ωB97M-V//ωB97X-D3(BJ) gives gaseous CH3CH2CH2CH2CH2 (remark: not checked against measurements; the ion is at best metastable) an adiabatic electron affinity of -0.02 eV.

r²SCAN+rVV10 on r²SCAN geometries predicts that the recoil ejection of O from the surface of α-cristobalite SiO2(101) with 4.9 single silanols per nm² (O knocked outward at 0° to the surface normal, starting 1.50 Å below the highest atom, 2 O-Si bonds to the substrate, 1.63 nm² supercell at 0 K) (remark: not checked against measurements) has a frozen-atom removal energy (to take neutral O far away with every atom frozen) of 9.61 eV.

r²SCAN on HSE06 geometries gives a Cr atom occupying a Ga lattice site in Ga1 In1 O4 Zn1 (space group P2/m, no. 10) (Ga and Zn ordered in rows, charge +1, spin 1, about Cs symmetry, nucleus: Zn with 4 O at 1.96 to 2.01 Å, 3.23 Å from the atom with the most spin, mean of 2 alike) (remark: the isotropic part lacks core polarization) an isotropic ⁶⁷Zn hyperfine coupling a of 3.81 MHz and an axial ⁶⁷Zn hyperfine coupling b (A∥ = a + 2b) of 0.21 MHz.

r²SCAN gives an additional rhodium atom in the amorphous Ta₃₉Al₁₄N₄₇ matrix (starting positions at the largest voids, after relaxation, mean over sites) (remark: a learned potential made the glass) a Bader charge of Rh (at rest) of -0.92 e, a Bader volume of Rh (at rest) of 19.3 Å³, a magnetic moment of Rh (at rest) of 0.0 μB and a distance from Rh to its nearest atom (at rest) of 2.17 Å.

HSE06 on r²SCAN+rVV10 geometries predicts that a free-standing (001) slab of tetragonal (P42/nmc) HfO₂ with 6 cation layers (indices for (a, b, c) = (3.6, 3.6, 5.2) Å, 2 H₂O(ads) per 25 Å² on each side) (remark: the same calculation in r2SCAN+rVV10 missed its lab check; the film left that phase as it relaxed, and what it became depends on the search) has an energy change from the bare film (per H2O taken up, negative if favorable) of -1.366 eV.

HSE06 predicts that an O vacancy near the interface of amorphous Al2O3 on amorphous InGa3Zn2O8 (5.0 Å into the amorphous InGa3Zn2O8 from interface 2, at a site bonded to 2 Ga + 2 Zn) (remark: one site in one model) has a net spin moment (charge state +2) of 0.00 μB and a shortest distance across the vacancy, Ga-Ga (charge state +2) of 3.26 Å.

r²SCAN+rVV10 gives SiMe4 adsorbed on Ru(0001), with a full layer of H in fcc hollows (coverage 0.99 per nm², intact) a deformation energy of the surface of 0.00 eV, a deformation energy of the adsorbate of 0.00 eV, an interaction energy of the deformed adsorbate and surface of -0.40 eV and a nonlocal dispersion term of the adsorption energy of -0.33 eV.

r²SCAN gives AlN in the flat-layer P6_3/mmc-type hexagonal structure (planarity imposed), 41.7% of cation sites occupied by In (0 GPa, Al₂₈In₂₀N₄₈ quasirandom supercell, single configuration) (remark: not checked against measurements) an energy relative to the wurtzite phase of 356.1 meV per formula unit.

r²SCAN+rVV10 gives Mo(CO)6 adsorbed on clean C54-TiSi₂(001) surface (1.57 nm² supercell) (remark: includes a rearrangement of the surface; the adsorbed molecule has a nearly broken bond; the slab has a lower form) a shortest distance from the molecule's O to the surface's Ti of 1.89 Å, a shortest distance from the molecule's C to the surface's Si of 1.89 Å, a shortest distance from the molecule's C to the surface's Ti of 2.15 Å, an elongation of the molecule's most stretched C-O bond on adsorption of 22 % and a net Bader charge of the adsorbed molecule of -4.26 e.

transition-state theory on rev-vdW-DF2//r²SCAN+rVV10 predicts that the reaction Ru(tmm)(CO)3 → Ru(tmm)(CO)2* + CO* (Ru(tmm)(CO)3 = tricarbonyl(trimethylenemethane)ruthenium) at a full inhibitor layer of acetic acid (bound by AcOH → C2H3O2* + ½ H2; 7.4 per nm²) on bare tungsten(110) (10 Pa gas pressure, 1.48 nm² cell) (remark: not checked against measurements; from a constrained structure, not a true saddle; the final products' energy is unknown; with estimated vibrations) has a log10 of the net rate per site in s⁻¹, ignoring competing reactions (150 °C) of -84.3, a log10 of the net rate per site in s⁻¹, ignoring competing reactions (250 °C) of -68.8 and a log10 of the net rate per site in s⁻¹, ignoring competing reactions (350 °C) of -58.2.

r²SCAN+rVV10//rev-vdW-DF2 gives the reaction Mo(N(CH3)2)2* → Mo(CH3NCH2)(N(CH3)2)* + H* on Mo(111) (remark: the same calculation in rev-vdW-DF2 missed its lab check) an activation barrier from the adsorbed reactant of 0.49 eV.

optB88-vdW//rev-vdW-DF2 gives H₂O* + O* → 2 OH* on the Co/Si-terminated CoSi(100) surface (remark: not checked against measurements) a reaction energy (each species adsorbed separately) of -0.56 eV.

r²SCAN-D4//ωB97X-D3(BJ) gives the product complex of the gas-phase abstraction TaCl5 + CH3 → TaCl4 + CH3Cl (doublet) (remark: not checked against measurements; strong spin-orbit coupling is left out) an enthalpy at 298 K relative to the separated reactants of -0.8 kJ/mol.

ωB97M-V//ωB97X-D3(BJ) gives the gas-phase dissociation GeHMeCl2⁺ → GeHCl2 + CH3⁺ (remark: not checked against measurements) a dissociation energy at 0 K of 2.54 eV.

r²SCAN-D4//PBE0-D3(BJ) gives the gas-phase reaction AlCl2(NHiPr) → AlHCl2 + HN=CMe2 (remark: not checked against measurements) a reaction enthalpy at 298 K of 172.9 kJ/mol.

PBE0-D3(BJ)/SMD//B3LYP-D4 predicts that the aqueous cleavage of the Hf-O bond of Hf(OH)3-OTi(OH)3 (a cluster model of doped or mixed HfO2) by HF (3 additional explicit H₂O, etchant at 1 mol L⁻¹, path starting with binding of the new group at the metal center) (remark: this method missed its lab check; the metal has fewer neighbors than in many solids, so may react far more easily than its film; the metal may hold too few waters; ωB97M-V's barriers on metals are below measured ones; forms with a further bridge, which can be much lower, were left out) has a Gibbs energy barrier at 25 °C (largest rise from the reactants or any minimum reached first) of 63.6 kJ/mol and a log10 of the Eyring rate per bond in s⁻¹ (25 °C, 1 mol/L of etchant) of 1.6.